amorphous 66.7La<sub>2</sub>O<sub>3</sub>-21.7ZrO<sub>2</sub>-11.7HfO<sub>2</sub> (mol%) / DFT (r2SCAN) (remark: a learned potential made the glass) / static relative permittivity ε<sub>r</sub> 26.8
Mo<sub>58</sub>Ti<sub>16</sub>Al<sub>14</sub>Nb<sub>12</sub> metallic glass / DFT (r2SCAN) (remark: a learned potential made the glass) / mass density 7.945 g/cm3 / average CN 12.7 / average bond distance 2.879 Å / formation energy relative to the pure elements 0.0881 eV atom⁻¹
amorphous In77W17Ga6 oxide / r2SCAN+rVV10 (remark: a learned potential made the glass) / mass density 6.910 g/cm3 / E-modulus 89.3 GPa / mean cation coordination number 5.51 / average bond distance 2.091 Å / formation energy relative to the pure elements -1.91 eV atom⁻¹
amorphous 48.2Al<sub>2</sub>O<sub>3</sub>-30.4B<sub>2</sub>O<sub>3</sub>-21.4SiO<sub>2</sub> (mol%) / r2SCAN+rVV10 (remark: a learned potential made the glass) / mass density 2.641 g/cm3 / E-modulus 95.0 GPa / mean cation coordination number 3.97 / average bond distance 1.675 Å / formation energy relative to the pure elements -2.93 eV atom⁻¹
amorphous As29Si16Sb12Te43 / DFT (r2SCAN) (remark: a learned potential made the glass) / static relative permittivity ε<sub>r</sub> 20.1
a-Ge<sub>31</sub>Sb<sub>14</sub>Se<sub>55</sub> / r2SCAN+D3 (remark: a learned potential made the glass) / energy of formation (E<sub>form</sub>) -0.153 eV atom⁻¹
a-Hf<sub>0.74</sub>Si<sub>0.26</sub>O<sub>1.687</sub>N<sub>0.209</sub> / r2SCAN with HSE06's shift (remark: a learned potential made the glass) / calculated Tauc optical gap 4.28 eV / n(633 nm) 1.992
amorphous 77Al<sub>2</sub>O<sub>3</sub>-23SiO<sub>2</sub> (mol%) / r2SCAN+rVV10 (remark: a learned potential made the glass) / mass density 3.057 g/cm3 / E-modulus 143 GPa / mean cation coordination number 4.55 / average bond distance 1.793 Å / formation energy relative to the pure elements -3.17 eV atom⁻¹
amorphous Ga33Si30Sn21Mg16 oxide / r2SCAN+rVV10 (remark: a learned potential made the glass) / mass density 4.311 g/cm3 / E-modulus 106 GPa / mean cation coordination number 4.76 / average bond distance 1.901 Å / formation energy relative to the pure elements -2.35 eV atom⁻¹
a-Si<sub>55</sub>H<sub>45</sub> (density 2.145 g/cm³) / r2SCAN with HSE06's shift (remark: a learned potential made the glass; this method failed a lab check: refractive index) / n(633 nm) 3.453
a-Sb<sub>24</sub>Ge<sub>23.5</sub>Se<sub>52.5</sub> / a learned potential / mass density 4.911 g/cm3 / total atomic number density 33.70 atoms/nm³ / mean coordination number (MCN) 2.856
amorphous Al71Zr22Ti7 oxide / DFT (r2SCAN) (remark: a learned potential made the glass) / static relative permittivity ε<sub>r</sub> 12.6
a-Ge<sub>34</sub>As<sub>28</sub>Se<sub>38</sub> / DFT (r2SCAN) (remark: a learned potential made the glass) / static relative permittivity ε<sub>r</sub> 15.7
amorphous 47.8HfO<sub>2</sub>-43.5ZrO<sub>2</sub>-8.7Y<sub>2</sub>O<sub>3</sub> (mol%) / r2SCAN with HSE06's shift (remark: a learned potential made the glass) / calculated Tauc optical gap 5.23 eV / n(633 nm) 2.122
amorphous Hf72Sr28 oxide / DFT (r2SCAN) (remark: a learned potential made the glass) / static relative permittivity ε<sub>r</sub> 16.6
a-As<sub>40</sub>Te<sub>38.4</sub>Se<sub>21.6</sub> / r2SCAN+D3 (remark: a learned potential made the glass) / energy of formation (E<sub>form</sub>) 0.0669 eV atom⁻¹
amorphous 61.3Al<sub>2</sub>O<sub>3</sub>-30.6ZrO<sub>2</sub>-8.1TiO<sub>2</sub> (mol%) / DFT (r2SCAN) (remark: a learned potential made the glass) / static relative permittivity ε<sub>r</sub> 12.3
amorphous 61.3In<sub>2</sub>O<sub>3</sub>-21SiO<sub>2</sub>-9.7SnO<sub>2</sub>-8.1WO<sub>3</sub> (mol%) / r2SCAN with HSE06's shift (remark: a learned potential made the glass) / calculated Tauc optical gap 2.87 eV / n(633 nm) 2.020
Co<sub>70</sub>P<sub>17</sub>Zr<sub>13</sub> metallic glass / DFT (r2SCAN) (remark: a learned potential made the glass) / mass density 7.875 g/cm3 / average CN 12.0 / average bond distance 2.591 Å / formation energy relative to the pure elements -0.260 eV atom⁻¹
a-Ge<sub>29</sub>Sn<sub>8</sub>Se<sub>42</sub>S<sub>21</sub> / r2SCAN+rVV10 (remark: a learned potential made the glass) / mass density 4.053 g/cm3 / E-modulus 19.9 GPa / average CN 2.71 / average bond distance 2.406 Å / formation energy relative to the pure elements -0.254 eV atom⁻¹
amorphous 57.1TiO<sub>2</sub>-14.9Ta<sub>2</sub>O<sub>5</sub>-23.8GeO<sub>2</sub>-4.2Nb<sub>2</sub>O<sub>5</sub> (mol%) / DFT (r2SCAN) (remark: a learned potential made the glass) / static relative permittivity ε<sub>r</sub> 18.7
amorphous Sn69Ga31 oxide / DFT (r2SCAN) (remark: a learned potential made the glass) / static relative permittivity ε<sub>r</sub> 14.4
amorphous Ge38Te62 / r2SCAN with HSE06's shift (remark: a learned potential made the glass) / n(1550 nm) 4.468
amorphous 82ZrO<sub>2</sub>-18TiO<sub>2</sub> (mol%) / DFT (r2SCAN) (remark: a learned potential made the glass) / static relative permittivity ε<sub>r</sub> 23.7